Task: estimate the HSE06 result for Ga on the Pt site (Ga(Pt)) (site 1 of 2) in D024 TiPt3 (1 out of 24).
Answer: density of electronic states g(E) within roughly 0.4 eV on either side of the Fermi level 0.376 states/eV per atom